First-principles data

With r2SCAN+rVV10, we obtain for Si3Te4 in R-3m (remark: without LO-TO splitting) a highest zone-center phonon frequency of 323 cm⁻¹.

Calculations on Pd3 Sc1 Zn2 in #123 with PET-OMAD-S (machine-learned potential) yield a volume of 14.9 Å³ per atom.

Calculations on N2 Te1 Zr2 in #194 (external pressure of 5 GPa) with DFT-HSE06 yield a lowest optical phonon at the zone centre (negative if imaginary) of 75.90 cm⁻¹.

Calculations on In4NSb3 in Pmm2 with r2SCAN+D3(BJ)-ATM+SOC yield a density of states within about 0.4 eV of the Fermi level of 0.135 states/eV per atom.

With HSE06+BSE, we obtain for ordered Ga₀.₂₅Al₀.₇₅N in #166 (uniaxial [11̄00] strain of +1.5%) a refractive index at 589 nm with excitons of 2.401.

With DFT-HSE06, we obtain for Ga2 Ir1 Sc1 in #63 (external pressure of 4.5 GPa) a density of states within about 0.2 eV of the Fermi level of 0.455 states/eV per atom.

With r2SCAN+rVV10, we obtain for LaLuNb2O8 in I-4 a volume of 12.8 Å³ per atom.

Calculations on Ca1 Se3 Sr2 in #164 with DFT-r2SCAN yield a hole mass (harmonic mean over directions) of 0.453 m_e, a shear modulus (Hill average) of 31.47 GPa, a Young's modulus (Hill average) of 77.19 GPa, an elastic constant C11 of 86.19 GPa and an elastic constant C12 of 24.11 GPa.

Calculations on 1T-ZrS₂ with DFT (LDA) yield a volume of 20.8 Å³ per atom.

With DFT-PBEsol, we obtain for B2 C1 Ir2 Y1 in #139 (remark: without LO-TO splitting) a highest zone-center phonon frequency of 1288 cm⁻¹.

With r2SCAN+SOC, we obtain for Re3 Ti5 in #123 a formation energy of -0.33 eV per atom.

Calculations on TaNi6Sn in P4/mmm with DFT-r2SCAN yield a density of states within about 0.2 eV of the Fermi level of 0.551 states/eV per atom.

Calculations on ordered Hf₀.₅Zr₀.₅Ni in #38 with WC yield a calculated band gap of 0.00 eV.

Calculations on Mg2Pb3 in R-3m (+1.2% shear strain between [0001] and [11-20]) with EAM (force field) (remark: doubtful: it relaxed to a cell whose proportions differ from the given one's by over 8%) yield an energy relative to the unstrained cell of 0.143 meV/atom and a shear stress of 0.141 GPa.

Calculations on Cd2 Ni3 Si1 in #166 with DFT-PBEsol (remark: without LO-TO splitting) yield a highest zone-center phonon frequency of 402 cm⁻¹.

With DFT-r2SCAN, we obtain for Ga1 In3 N7 Sc3 in #160 a hole mass (harmonic mean over directions) of 0.492 m_e.

With SevenNet-0+D3(BJ) (machine-learned potential), we obtain for Cd4 Mg1 S3 Te2 in #160 a volume of 28.1 Å³ per atom.

Calculations on Ca2 Hg1 Si1 in #225 with RPA@r2SCAN yield a formation energy of -0.44 eV per atom.

With DFT-HSE06, we obtain for Cs1 Li2 Na1 S4 Sn2 in #8 a calculated smallest direct gap of 2.373 eV.

Calculations on paramontroseite VO₂ with optPBE-vdW yield a net magnetic moment of 0.33 μB per atom.

With PET-MAD-S 1.6 (machine-learned potential), we obtain for Al3PAsSb in P3m1 a shear modulus (Hill average) of 36.02 GPa, a Young's modulus (Hill average) of 91.10 GPa, an elastic constant C11 of 114.7 GPa, an elastic constant C12 of 39.98 GPa, an elastic constant C13 of 34.03 GPa and an elastic constant C33 of 135.1 GPa.

With SevenNet-l3i5 (machine-learned potential), we obtain for chalcopyrite ZnSiAs₂ a formation energy of -0.20 eV per atom. When it is measured, the formation enthalpy is -92.9 kJ/mol.

Calculations on TiPt2S2Se4 in C2/m with r2SCAN+D3(BJ) yield a formation energy of -0.75 eV per atom.

With DFT-r2SCAN, we obtain for Ga2Al3P3As2 in R3m a calculated smallest direct gap of 1.803 eV.

With DFT-r2SCAN, we obtain for Ag1 Al2 Au1 La8 in #139 a density of 6.772 g/cm³, a mean distance to the nearest neighbour of 3.250 Å, a lattice constant a of 5.513 Å, a lattice constant c of 23.71 Å, a mean distance from Ag to its 8 nearest neighbours of 3.270 Å and a mean distance from Au to its 8 nearest neighbours of 3.270 Å.

Calculations on Cu2 K1 Na1 Se2 in #164 (under biaxial strain of -2% in the (0001) plane) with PET-OMAD-S+D3(BJ) (machine-learned potential) (remark: without LO-TO splitting) yield a highest zone-center phonon frequency of 259 cm⁻¹.

With r2SCAN+SOC, we obtain for Hf8Ir2AgAu in I4/mmm a calculated band gap of 0.00 eV.

Calculations on In2TeSe in Cm with vdW-DF-C09 yield a volume of 32.6 Å³ per atom.

With DFT-r2SCAN, we obtain for HgZnSe2 in P3m1 a lattice constant a of 4.163 Å, a lattice constant c of 13.87 Å, a density of 6.764 g/cm³ and a mean distance to the nearest neighbour of 2.530 Å.

With AM05, we obtain for ordered Ga₀.₅Al₀.₅O in #166 a density of states within about 0.2 eV of the Fermi level of 0.022 states/eV per atom.

With vdW-DF3-opt2, we obtain for MgZn4SeTe4 in Imm2 a volume of 28.2 Å³ per atom.

With optPBE-vdW, we obtain for Au1 Cu1 Ga1 In1 Se4 in #82 a volume of 25.9 Å³ per atom.